{"compound": "monoclinic Hf5CPN3", "space_group": "Cm, No. 8", "method": "DFT (r2SCAN)", "mean distance from N to its 6 nearest neighbours [Å]": 2.335, "mean distance from P to its 6 nearest neighbours [Å]": 2.442}
{"compound": "monoclinic Nb3TaP3N", "space_group": "Pm, No. 6", "method": "DFT (r2SCAN)", "mean distance from N to its 6 nearest neighbours [Å]": 2.372, "mean distance from P to its 6 nearest neighbours [Å]": 2.507}
{"compound": "monoclinic Hf5ZrC3N3", "space_group": "Cm, No. 8", "method": "DFT (PBE)", "mean distance from N to its 6 nearest neighbours [Å]": 2.304, "mean distance from C to its 6 nearest neighbours [Å]": 2.299}
{"compound": "monoclinic ZrHf2C2N", "space_group": "C2/m, No. 12", "method": "DFT (r2SCAN)", "mean distance from N to its 6 nearest neighbours [Å]": 2.317, "mean distance from C to its 6 nearest neighbours [Å]": 2.307}
{"compound": "Ta4Nb2N3", "space_group": "Cm", "method": "DFT (PBEsol)", "mean distance from N to its 6 nearest neighbours [Å]": 2.146}
{"compound": "triclinic Nb3Ta3P2N4", "space_group": "P1, No. 1", "method": "DFT (PBE)", "mean distance from N to its 6 nearest neighbours [Å]": 2.336}
{"compound": "monoclinic VTaCN", "space_group": "Cm, No. 8", "method": "DFT (PBE)", "mean distance from N to its 6 nearest neighbours [Å]": 2.182, "mean distance from C to its 6 nearest neighbours [Å]": 2.180}